Crystal  Space group  Case  Method  Result
Pd3Ge  I4/mmm  -  r²SCAN  enthalpy of formation -0.31 eV per atom
CrF9Mo2  Cmcm  -  r2SCAN+U  volume per atom 16.0 Å³/atom
AlAs2GaSeZn  P3m1  (01-14)-oriented surface  r²SCAN  surface energy 0.67 J/m²
AuOSb  P2_1/c  -  r2SCAN+rVV10  volume per atom 19.2 Å³/atom